DFT results

Within r2SCAN, KNa2Au3Te3 (R-3c) is found to have a computed E$_{g}$ (direct) of 1.80 eV.